Formula & Case & Theory & Remark & Specific resistance added to the clean boundary's [fΩ m²] & Specific resistance [fΩ m²] & Mean electron reflection probability [%] & Landauer conductance per area [×10¹⁵ S/m²] \\
\hline
O at the Σ7(321)[$\bar{1}$11] symmetric tilt GB in bcc Mo & solute in interstitial positions, 5.38 per nm² of boundary area & PBEsol + Landauer transport & the same calculation in r2SCAN missed its lab check on pure metals' clean boundaries; may not be converged & 0.326 & 1.06 & 56.7 & 0.5328 \\
titanium impurity at the Σ5 (310)[001] symmetric tilt boundary in fcc iridium & dopant on Ir site, 4.28 dopant atoms/nm² & PBEsol + Landauer transport & the same calculation in r2SCAN missed its lab check on pure metals' clean boundaries; may not be converged & 0.184 & 0.968 & 66.6 & 0.6876 \\
B-decorated Σ3(111)/[1$\bar{1}$0] coherent twin GB in fcc-Cu & solute in interstitial positions, 6.02 per nm² of boundary area & PBEsol + Landauer transport & the same calculation in r2SCAN missed its lab check on pure metals' clean boundaries; the solute hardly binds there; the solute's site lies off the boundary plane; may not be converged & 0.266 & 0.292 & 24.6 & 0.8409 \\
Mo on the Al site at the Σ3 (112)[1$\bar{1}$0] symmetric tilt grain boundary of CsCl-type RuAl & with 4.59 solute atoms per square nanometre & LAK + Landauer transport & the same calculation in r2SCAN missed its lab check on pure metals' clean boundaries; may not be converged & 0.58 & 1.28 & 63.5 & 0.4975 \\